Computed values

Calculations on ordered Sc0.5Al0.5N (Pna2_1) with DFT-PBEsol yield a lowest zone-centre optic mode frequency (negative when imaginary) of 151.4 1/cm, a one-third of the trace of the high-frequency dielectric tensor of 5.968 and a n_avg (long-wavelength limit, mean over directions) of 2.443.